When the reaction O-H* + Ru(EtCp)2 → O-Ru(EtCp)* + EtCpH (Ru(EtCp)2 = bis(ethylcyclopentadienyl)ruthenium) at a full inhibitor layer of 1,2,4-triazole (bound by triazole + OH* → C2H2N3* + H2O; 3.4 per nm²), less one molecule per cell, on amorphous SiO2 with 4.1 OH per nm² (1.45 nm² cell, gas at 10 Pa) is calculated with transition-state theory on rev-vdW-DF2//r2SCAN+rVV10 (remark: not checked against measurements; one patch of a glass that a learned potential made; the slab has a lower form; with estimated vibrations), the base-10 logarithm of the product desorption rate constant in s⁻¹ at 250 °C is 10.1. When the reaction O-H* + B2H6 → O-B2H5* + H2 on amorphous HfO2 with 6.7 OH per nm² (1.19 nm² cell, gas at 10 Pa) is calculated with transition-state theory on HSE06-D3(BJ)//r2SCAN+rVV10 (remark: not checked against measurements; one patch of a glass that a learned potential made; other bonds change too), the base-10 logarithm of the product desorption rate constant in s⁻¹ at 250 °C is 12.9.